Computed values

Formula; Space group; System; Method; Remark; Result
Cd2GeAs4; Pnma; (100) surface, ending in As over Cd2As, from the bulk band edges; DFT (r2SCAN); -; ionization energy 4.90 eV
orthorhombic Mg₂(SeO₃)F₂; #62; substitutional Cl impurity at the O site, 4c position, (x, y, z) = (0.16, 0.25, 0.1), growth chemical potentials minimizing the defect's E_form; r2SCAN with HSE06 band edges; -; "charge-state +1 formation energy (EF at the VB maximum) -0.95 eV; charge-state 0 formation energy (EF at the VB maximum) 2.12 eV; charge-state -1 formation energy (EF at the VB maximum) 6.45 eV"
monoclinic Sc₂Si₉B₃₆C; #8; (110) facet, outermost layer SiB₂, subsurface 2 B and, on the other side, outermost layer B, subsurface Sc; DFT (r2SCAN); -; "surface energy averaged over both terminations 2.38 J/m^2; average tensile surface stress (τ11 + τ22)/2 1.6 N/m"
Mn₀.₇₃₃Ga₀.₂₆₇Ni; #221; disordered solid solution; DFT (r2SCAN); The cell didn't keep the structure that is given, since it was strained by 5%, so its values are those of a distorted form; "heat of mixing -8.5 meV atom⁻¹; enthalpic interaction parameter -0.087 eV per shared site; net spin magnetization 1.75 μ_B/atom; ρ 7.98 g/cm^3; excess volume relative to Vegard's law -0.2 %"